Computed values

1. a shorted capacitor of polar (Pca21) Hf0.5Zr0.5O2 (001) between Ti-ended TiN(111) electrodes, 8 cation planes thick, ordered alloy, rock-salt TiN strained to fit the film, abrupt single-domain model, polarization counted from cubic fluorite: r2SCAN+rVV10 (remark: the same calculation in HSE06 missed its lab check; the film became distorted at an interface) Schottky barrier for electrons ΦBn (P toward the contact) 0.39 eV
2. unmodified molybdenum (110), ordered monolayer of the carboxylic acid C8H8O2 (R-COOH → RCOO* + ½ H2, R = benzyl), 4.09 molecules/nm², 2 per cell: r2SCAN+rVV10 on rev-vdW-DF2 geometries (remark: this kind of calculation missed its lab check; such changes were mostly too negative; a carboxylate has bent over, and binds through its carbon too) overlayer-induced change in work function ΔW -0.73 eV
3. amorphous SiO₂ surface with 1.4 free OH/nm², etch step (*O)3Si(OH) + HF(g) + H2O(g) → (*O)3SiF + H2O(g) + H2O(g) (HF replacing OH, with H2O as the proton's relay), Si site, reactant r(Si-O) = 1.62, 1.63, 1.65, 1.66 Å, rupture of the 1.62 Å bond, A_cell = 1.45 nm²: HSE06-D3(BJ)//r2SCAN+rVV10 (remark: not checked against measurements; one patch of a glass that a learned potential made; one site of one small amorphous model; the surface is metastable, as it has a lower form) combined adsorption energy E_ads of both molecules in the pre-reaction complex (negative if favourable) -1.23 eV, overall reaction energy (isolated reactants to isolated products) -0.36 eV, energy of reaction from infinitely separated reactants to surface-bound products prior to desorption -1.07 eV, energy required to desorb both gaseous products 0.71 eV
4. scission of the Si-N bond of SiF₃-N(SiH₃)₂ (a Si3N4 model cluster) by OH⁻ in aqueous solution, 2 extra explicit H2O, [etchant] = 1 M, associative pathway: DLPNO-CCSD(T)/CBS//B3LYP-D4 plus ωB97M-V/SMD solvation (remark: this method missed its lab check; no saddle was found, so a constrained structure stands in for it; in ωB97M-V/SMD it lies below a neighboring minimum, so is no barrier from that side) Gibbs free energy difference ΔG at 25 °C of transition state 1 (Si-O formation accompanied by H transfer) with respect to the sum of the isolated reactants 36.7 kJ mol⁻¹
5. La,W-codoped polar orthorhombic Hf₀.₅Zr₀.₅O₂ (Pca2₁) with 12.5% La and 6.25% W on the cation sites, fully relaxed Hf₁₃Zr₁₃La₄W₂O₆₄ supercell, one special quasi-random structure: HSE06 on r2SCAN+rVV10 geometries (remark: not checked against measurements) calculated energy band gap (counting any defect levels) 3.9 eV
6. clean NiAl(110) surface, ordered monolayer of the thiol C11H24S (R-SH → RS* + ½ H2, R = undecyl): rev-vdW-DF2 (remark: this kind of calculation missed its lab check) surface coverage giving the lowest energy per molecule, out of 3.46 and 4.33 3.46 molecules/nm²
7. CH₃CH(CH₃)CH₃* → CH₃CH(CH₂)CH₃* + H* on Al/Ru-terminated RuAl(110): rev-vdW-DF2 (remark: this method missed its lab check) energy barrier for the surface reaction from the adsorbed initial state 0.67 eV, Ea,app (from the gas-phase reactant) 0.09 eV
8. gas-phase protolysis MoCp2Cl2 + HCOOH → Mo(HCOO)Cp2Cl + HCl: transition-state theory with Eckart tunneling on PBE0-D3(BJ)//ωB97X-D3(BJ) (remark: the same calculation in ωB97M-V missed its lab check on rates; spin-contaminated) log10 rate constant (cm3 molecule-1 s-1, 100 °C, high-P limit) -25.6, log10 rate constant (cm3 molecule-1 s-1, 200 °C, high-P limit) -23.3, log10 rate constant (cm3 molecule-1 s-1, 300 °C, high-P limit) -21.9, log10 rate constant (cm3 molecule-1 s-1, 400 °C, high-P limit) -20.9
9. ordered AlSb₀.₅As₀.₅ (P4̄m2), H atom occupying an As lattice site, ordered alloy, under the most favorable growth conditions for the defect, Δμ_H = -0.71 eV and Δμ_As = -1.22 eV relative to the elemental phases: r2SCAN+rVV10 with HSE06 band edges (remark: not checked against measurements) ΔEf(q = 0) with the Fermi energy at the VBM 2.89 eV, ΔEf(q = -1) with the Fermi energy at the VBM 4.18 eV, defect formation energy E^f for a mid-gap Fermi level 2.89 eV
10. Zr substituting for Al at the Σ5 (310)[001] symmetric tilt grain boundary in θ-CuAl2, one solute atom per 0.91 nm²: RPBE (remark: not checked against measurements) Rice-Wang ΔW_sep per solute, most favorable free-surface site on either side of the fracture (< 0 embrittling) 0.24 eV
11. a free-standing (0001) film of 6 cation layers cut from wurtzite (P63mc) ZnO, 2×2 cell, with 3 × (F⁻ added on the positive face and H⁺ added on the negative face) per 36 Å² cell: r2SCAN+rVV10 (remark: not checked against measurements) bulk-normalized polar displacement at the slab center (component along the bulk polarization) 115 %, modulus of the in-plane polar displacement uIP (cations relative to anions, slab centre) 0.000 angstrom, polar displacement of cations relative to anions at the film center, toward the positive surface 0.718 angstrom
12. the reaction HCHO* → CH2* + O* on Ru(0001) precovered with 1.9 chd per nm², 1.59 nm² cell, chd: 1,3-cyclohexadiene: harmonic transition-state theory on rev-vdW-DF2 (remark: this method missed its lab check on clean surfaces' barriers; any barrier to entering the layer is left out) log10 of the reactive sticking coefficient at 300 °C, neglecting site blocking by the layer 0.0
13. wurtzite AlN (P63mc), Ti on Al's site next to interstitial H, charge -2, spin 1, about Cs symmetry, nucleus: Ti with 1 H at 1.76 Å and 4 N at 2.11 to 2.19 Å, part of the defect and with the most spin: DD-PBE0 on HSE06 geometries net spin within the atom's Voronoi cell 1.505 electrons
14. amorphous LaAlO₃ network, one Ne atom, guest stationary in the most stable position of one cell, its centre 2.54 Å from the nearest atom of the empty glass, nearest guest–host pair Ne–O at 2.65 Å: r2SCAN+rVV10 (remark: a learned potential made the glass) highest harmonic frequency of the guest (host atoms fixed) 200 cm^-1, ω_harm of the guest (2nd highest mode, fixed host) 140 cm^-1, rigid-host harmonic frequency ω of guest mode 3 (in descending order of frequency) 130 cm^-1
15. bromine-doped 2H-MoTe₂ (P63/mmc) at a doping concentration of 1.6×10²¹ cm⁻³ (6.25% of Te sites), 3D bulk layered phase, charge-neutral ordered dopants, undoped r2SCAN+rVV10 cell, dopant site with only a mirror plane (m), no spin-orbit: TASK on r2SCAN+rVV10 geometries (remark: not checked against measurements; another form is close in energy, and other methods may prefer it) calculated energy gap between the highest occupied and lowest unoccupied bands of the doped cell on the k-point mesh 0.170 eV
16. Al3Ti (I4/mmm), free-standing 3.21 nm thick (001) film, D022 structure, 15 atomic layers, both faces Al-terminated: r2SCAN meta-GGA Fermi-level DOS per atom 0.354 states/(eV atom)
17. ZrO₂:(Y,Cl) in the polar Pca2₁ phase, 3.12% cation-site Y and 1.56% anion-site Cl, no applied stress, Zr₃₁YO₆₃Cl quasirandom supercell (one configuration), homogeneous reversal via polar-spacer layer interchange: HSE06 on r2SCAN+rVV10 geometries (remark: the band's highest image may be no saddle; another path to the same state is lower) calculated energy band gap (at the transition state) 5.8 eV
18. reactant complex of the gas-phase abstraction Ru(C6H6)(chd) + F → Ru(cyclo[CH2CHCHCHCHCH])(C6H6) + HF, doublet; chd: 1,3-cyclohexadiene: ωB97M-V//ωB97X-D3(BJ) (remark: not checked against measurements) enthalpy at 298 K with respect to the infinitely separated reactants -239.9 kJ mol⁻¹
19. otherwise hydrogen-terminated Ge(110) surface, band of the S-H stretch of SH bonded to Ge (one mode per cell) at the reacting site after the step H2S(g) → SH* + H* (at two bonded surface atoms (bare Ge and bare Ge)), lateral cell size 1.4 nm²: rev-vdW-DF2 (remark: not checked against measurements; the product may have lower forms) IR intensity per cell with the field normal to the surface 0.1 km/mol
20. hexagonal La2O3 (P-3m1), Mn on La's site, charge 0, spin 2, about C1 symmetry, nucleus: O with 1 Mn at 1.93 Å and 3 La at 2.40 to 2.43 Å, 1.93 Å from the atom with the most spin: HSE06 hybrid DFT ¹⁷O isotropic hyperfine coupling constant -0.28 MHz, ¹⁷O anisotropic hfi parameter (A∥ − a)/2 2.02 MHz, eQV_zz/h at the ¹⁷O nucleus -3.09 MHz, electric field gradient asymmetry parameter 0.46, net spin within the atom's Voronoi cell 0.022 electrons, p contribution to the site's PAW-sphere spin magnetisation 0.003 electrons
21. clean m-HfO₂(1̄11), F atom (bonded to Xe, and to Hf of the surface) of intact adsorbed XeF2, 0.76 nm⁻² coverage: HSE06 ΔSCF on r2SCAN+rVV10 geometries (remark: not checked against measurements; at best metastable, as a reacted form is lower; less sure, as electrons probably drifted into a level that the hole pulls down) F 1s binding energy shift relative to F bonded to Xe in gas-phase XeF₂ -0.27 eV
22. wurtzite GaN (P63mc), B on Ga's site next to Sc on Ga's site, charge +1, Cs symmetry, local vibrational mode: the 8th highest of 8, in a phonon gap: r2SCAN meta-GGA kinetic energy distribution (KED) fraction for the more strongly contributing of 2 N atoms located 1.53 Å from the defect B 0.25, fractional contribution to the mode's kinetic energy from the smaller contributor of 2 nitrogen atoms 1.53 Å from the defect's boron 0.25, KE(defect B)/KE(mode) 0.19, squared amplitude of the normalised mass-weighted eigenvector on one N atom at a distance of 1.49 Å from the defect B 0.12
23. α-Al₂O₃ (R3̄c), Ca atom occupying an Al lattice site next to a Cu interstitial, charge +2, spin 1, about C1 symmetry, nucleus: O with 4 Al at 1.90 to 2.13 Å and 1 Cu at 1.92 Å, 1.92 Å from the atom with the most spin: HSE06 hybrid DFT principal component of A(¹⁷O) with the smallest absolute value -4.48 MHz, ¹⁷O A-tensor eigenvalue of intermediate magnitude -4.59 MHz, largest-magnitude principal value of the ¹⁷O hyperfine tensor -49.8 MHz, core-polarisation term of the isotropic ¹⁷O HFCC 11.9 MHz
24. beta-Si₃N₄ (P6₃/m), P atom occupying a Si lattice site next to a Ti atom occupying a Si lattice site, charge 0, spin 1/2, about C1 symmetry, nucleus: Si with 4 N at 1.73 to 1.74 Å, 4.59 Å from the atom with the most spin: PBEsol on HSE06 geometries net spin within the atom's Voronoi cell 0.007 electrons
25. Nb₄N₃ (I4/mmm), Cl hopping between interstitial positions, via kick-out of N by Cl, along the fastest direction [001], p(Cl₂) = 1 bar, assuming a dilute solution and no compound formation: RPBE + harmonic transition-state theory on rescaled r2SCAN geometries and vibrations (remark: not checked against measurements; the small cell strains the saddle, raising its energy; a lower path may have been missed) log₁₀[Φ/(atoms m⁻¹ s⁻¹)] at 100 °C -74.1, log₁₀[Φ/(atoms m⁻¹ s⁻¹)] at 400 °C -33.1, log₁₀[Φ/(atoms m⁻¹ s⁻¹)] at 800 °C -14.1
26. a Ge vacancy near the interface of SiO2 on Si0.75Ge0.25(110) strained to Si, 2.6 Å into the Si0.75Ge0.25 from interface 2, at a site bonded to 4 Si: HISS (remark: one site in one model; shallow levels aren't counted; includes a wider rearrangement of the stack; the defect moves or rebonds away from this site) stable defect charge at EF − EV = 0, with EV that of Si₀.₇₅Ge₀.₂₅ 0.00 e, thermodynamically stable charge state at EF = E_CBM in Si₀.₇₅Ge₀.₂₅ -1 e
27. unmodified niobium (110), ordered monolayer of the carboxylic acid C11H5F17O2 (R-COOH → RCOO* + ½ H2, R = 1H,1H,2H,2H-perfluorodecyl), 2.61 molecules/nm², 1 per cell: r2SCAN+rVV10 on rev-vdW-DF2 geometries (remark: not checked against measurements) work function of the bare surface 4.68 eV
28. gaseous ZrH(vinyl)3⁻, doublet, rearranged, anion of: hydridotrivinylzirconium: ωB97X-D3(BJ) vibrational zero-point energy 3.412 eV
29. surface reaction Ti(CH₃)Cl₃* + SiCl₃* → Ti(CH₃)Cl₂* + SiCl₄* on an Si/Ti-terminated (131) slab of the C54 polymorph of TiSi₂ (axes a < b < c): harmonic transition-state theory on RPBE//rev-vdW-DF2 (remark: the saddle has no imaginary mode on a rigid slab) log10 of the forward rate constant in s⁻¹ at 200 °C, per site at unit coverages -4.0, log10 of the forward rate constant in s⁻¹ at 300 °C, per site at unit coverages -0.9, log10 of the forward rate constant in s⁻¹ at 400 °C, per site at unit coverages 1.3, log10 of the reverse rate coefficient in s⁻¹ per surface site at 300 °C, for unit coverages of the reacting species 6.9
30. zinc-blende GaAs, Zn interstitial, defect charge of +2: HSE06 (partly with r2SCAN force constants) + T-matrix (remark: not checked against measurements; the defect's scattering is probably a little low; a charged defect's resonance can depend on the cell's size) ν_res, lowest resonant scattering frequency of phonons, sharp or broad, from phase shifts 3.6 THz
31. Re_3 on monolayer h-BN, lowest in energy among the flat-lying isomers: r2SCAN+rVV10 (remark: the flat form may be barely stable, or a saddle; the flat form isn't level) shortest Re-Re internuclear distance in the cluster 2.20 angstrom, shortest bond length to surface N 2.24 angstrom, sum of the Bader charges of the cluster atoms 0.43 e, sum of the Hirshfeld spin moments of the cluster atoms 0.9 μB, adhesion energy relative to the free cluster frozen in its supported geometry (positive = bound) 1.15 eV
32. W (Im-3m), ordered alloy with P on 1 of 16 W sites, neutral W15P cell of symmetry Pm-3m, in tension along [100], other stresses relaxed: r2SCAN meta-GGA E_strain at tensile strain ε = 1% 1.7 meV per atom, E_strain at tensile strain ε = 2.5% 10.3 meV per atom, E_strain at tensile strain ε = 5% 38.2 meV per atom, E_strain at tensile strain ε = 7.5% 79.4 meV per atom, E_strain at tensile strain ε = 10% 130.0 meV per atom, E_strain at tensile strain ε = 12.5% 185.9 meV per atom